Simulation summary

Q: What does WC give for a neutral Hf vacancy in Hf2TiTaN (space group P4/mmm) (40-atom cell)?
A: The electronic DOS in a window of about ±0.4 eV centered on the Fermi energy is 0.820 states/eV per atom.

Q: What does r²SCAN-L give for orthorhombic HfVGa (space group #74)?
A: The electronic DOS in a window of about ±0.4 eV centered on the Fermi energy is 0.928 states/eV per atom.

Q: What does PBEsol give for tetragonal Mo₆CoPt (space group #123)?
A: The electronic DOS in a window of about ±0.4 eV centered on the Fermi energy is 1.009 states/eV per atom.

Q: What does r²SCAN give for a substitutional Cu impurity at the Pt site in monoclinic MnPt₂Ag (space group #10) (site fraction 1/16)?
A: The electronic DOS in a window of about ±0.4 eV centered on the Fermi energy is 0.457 states/eV per atom, the net spin magnetic moment per cell is 0.000 Bohr magnetons and the largest local spin magnetic moment μ_spin is 4.083 Bohr magnetons.

Task: estimate the PBEsol result for monoclinic Ca₂Ir₂RuAu (space group #12).
Answer: electronic DOS in a window of about ±0.4 eV centered on the Fermi energy 0.856 states/eV per atom, G_Hill 60.73 GPa, E_VRH 161.2 GPa, isotropic Poisson ratio (VRH) 0.327, longitudinal acoustic velocity (polycrystalline average) 4.489 km/s and aggregate shear-wave velocity VS 2.276 km/s

Q: What does HSEsol give for a substitutional Al impurity at the Zn site in monoclinic CaZnF₅ (space group #15) (site fraction 1/4)?
A: The electronic DOS in a window of about ±0.4 eV centered on the Fermi energy is 0.255 states/eV per atom.

Q: What does OFR2 give for tetragonal LaNi₄Si₂ (space group #140)?
A: The electronic DOS in a window of about ±0.4 eV centered on the Fermi energy is 0.654 states/eV per atom.

Q: What does HSE06 give for orthorhombic BiPTe (space group #62)?
A: The electronic DOS in a window of about ±0.4 eV centered on the Fermi energy is 0.109 states/eV per atom.

Q: What does r²SCAN give for CsCl-type CaPd (space group #221)?
A: The electronic DOS in a window of about ±0.4 eV centered on the Fermi energy is 0.347 states/eV per atom.

Task: estimate the LDA result for a substitutional Au impurity at the Pt site (next to 12 Pt) in cubic Pt₇Pd (space group #225) (site fraction 1/28).
Answer: electronic DOS in a window of about ±0.4 eV centered on the Fermi energy 1.546 states/eV per atom

Q: What does HSE06 give for orthorhombic BaIrAl₂In₂ (space group #26)?
A: The electronic DOS in a window of about ±0.4 eV centered on the Fermi energy is 0.234 states/eV per atom and the E_mix (ref. BaIrIn₄ and BaIrAl₄, both Pmma) is 70.24 meV/atom.

Task: estimate the PBEsol result for a neutral vanadium monovacancy in orthorhombic VRuCoNi (space group #47) (calculated in a cell of 32 atoms).
Answer: electronic DOS in a window of about ±0.4 eV centered on the Fermi energy 1.115 states/eV per atom, spin polarisation of the electronic states near the Fermi level -4.62 %, net spin magnetic moment per cell 6.46 Bohr magnetons and largest local spin magnetic moment μ_spin 0.665 Bohr magnetons

Q: What does AM05 give for neutral interstitial Rh in tetragonal Sr₂RhPt₃Si₄ (space group #115) (calculated in a cell of 30 atoms)?
A: The electronic DOS in a window of about ±0.4 eV centered on the Fermi energy is 0.474 states/eV per atom.

Q: What does PBEsol give for Mo2N (space group Pmmn)?
A: The electronic DOS in a window of about ±0.4 eV centered on the Fermi energy is 0.419 states/eV per atom.

Q: What does PBEsol give for a neutral Ir monovacancy in hexagonal Y₂Ir₃Ga (space group #194) (calculated in a cell of 36 atoms)?
A: The electronic DOS in a window of about ±0.4 eV centered on the Fermi energy is 0.612 states/eV per atom.

Task: estimate the r²SCAN+SOC result for a substitutional Sc impurity at the Zr site (next to 2 N and 2 Ru) in orthorhombic Zr₄RuN₂ (space group #63) (site fraction 1/16).
Answer: electronic DOS in a window of about ±0.4 eV centered on the Fermi energy 0.454 states/eV per atom

Q: What does PBEsol give for a neutral Zr monovacancy (14-fold site) in hexagonal Zr₅AgIn₃ (space group #193) (calculated in a cell of 36 atoms)?
A: The electronic DOS in a window of about ±0.4 eV centered on the Fermi energy is 0.873 states/eV per atom.

Q: What does vdW-DF-cx give for a neutral Pt-on-Mo antisite (site 5 of 5) in monoclinic WMo₈Pt₃ (space group #10) (calculated in a cell of 24 atoms)?
A: The electronic DOS in a window of about ±0.4 eV centered on the Fermi energy is 0.796 states/eV per atom.

Q: What does rSCAN give for a neutral Cu vacancy (site 2 of 2) in AuCu6In (space group P-6m2) (24-atom cell)?
A: The electronic DOS in a window of about ±0.4 eV centered on the Fermi energy is 0.272 states/eV per atom.

Task: estimate the r²SCAN result for a neutral Pt monovacancy in tetragonal W₂IrPt (space group #123) (calculated in a cell of 36 atoms).
Answer: electronic DOS in a window of about ±0.4 eV centered on the Fermi energy 0.595 states/eV per atom

Q: What does HSE06 give for Mg4Pt5Al (space group P4/mmm)?
A: The electronic DOS in a window of about ±0.4 eV centered on the Fermi energy is 0.204 states/eV per atom.

Task: estimate the AM05 result for neutral B at an interstitial site in tetragonal TiMo₂Al₂ (space group #127) (calculated in a cell of 30 atoms).
Answer: electronic DOS in a window of about ±0.4 eV centered on the Fermi energy 0.532 states/eV per atom

Q: What does PBEsol give for a neutral Mg-on-Zn antisite in Mg5Zn (space group R32) (48-atom cell) (remark: doubtful)?
A: The electronic DOS in a window of about ±0.4 eV centered on the Fermi energy is 0.340 states/eV per atom.

Task: estimate the rVV10 result for a substitutional Fe impurity at the Cu site in trigonal CuAs₂Se (space group #156) (site fraction 1/9).
Answer: electronic DOS in a window of about ±0.4 eV centered on the Fermi energy 0.481 states/eV per atom, spin polarisation of the electronic states near the Fermi level 2.27 %, net spin magnetic moment per cell 2.984 Bohr magnetons and largest local spin magnetic moment μ_spin 2.659 Bohr magnetons

Task: estimate the r²SCAN result for Ge substituting for Bi in LaYBi2 (space group R-3m) (1 in 14).
Answer: electronic DOS in a window of about ±0.4 eV centered on the Fermi energy 0.239 states/eV per atom

Task: estimate the LDA result for a neutral Bi monovacancy in cubic PtPdAuBi (space group #216) (calculated in a cell of 32 atoms) (remark: doubtful).
Answer: electronic DOS in a window of about ±0.4 eV centered on the Fermi energy 0.474 states/eV per atom

Q: What does LDA give for SrIr2O6 (space group P-31m)?
A: The electronic DOS in a window of about ±0.4 eV centered on the Fermi energy is 0.752 states/eV per atom, the spin polarisation of the electronic states near the Fermi level is 4.66 % and the largest local spin magnetic moment μ_spin is 0.377 Bohr magnetons.

Q: What does MS-PBEl give for a substitutional Nb impurity at the W site in h-W₂N₃ (site fraction 1/16)?
A: The electronic DOS in a window of about ±0.4 eV centered on the Fermi energy is 0.368 states/eV per atom.

Q: What does r²SCAN give for a neutral Y monovacancy (14-fold site) in monoclinic Y₄Co₄Ga (space group #12) (calculated in a cell of 27 atoms)?
A: The electronic DOS in a window of about ±0.4 eV centered on the Fermi energy is 0.722 states/eV per atom, the spin polarisation of the electronic states near the Fermi level is -10.62 %, the net spin magnetic moment per cell is 9.581 Bohr magnetons and the largest local spin magnetic moment μ_spin is 1.324 Bohr magnetons.

Q: What does r²SCAN give for Au substituting for Co (site 1 of 6) in Co11Cu3 (space group P-6m2) (9.09% Au)?
A: The electronic DOS in a window of about ±0.4 eV centered on the Fermi energy is 0.674 states/eV per atom, the spin polarisation of the electronic states near the Fermi level is -60.07 %, the net spin magnetic moment per cell is 17.57 Bohr magnetons and the largest local spin magnetic moment μ_spin is 1.867 Bohr magnetons.

Q: What does r²SCAN give for Mo substituting for Zr (next to 3 N) in Zr3CN (space group R3m) (1 in 21)?
A: The electronic DOS in a window of about ±0.4 eV centered on the Fermi energy is 0.501 states/eV per atom.

Q: What does r²SCAN give for a substitutional Sn impurity at the Al site in orthorhombic Mn₄AlGe (space group #26) (site fraction 1/4) (remark: doubtful: the cells may differ in a second way, such as a distortion that only some of them made, so their differences needn't come from the stated change)?
A: The electronic DOS in a window of about ±0.4 eV centered on the Fermi energy is 0.567 states/eV per atom, the spin polarisation of the electronic states near the Fermi level is -30.62 %, the net spin magnetic moment per cell is 55.19 Bohr magnetons and the largest local spin magnetic moment μ_spin is 3.668 Bohr magnetons.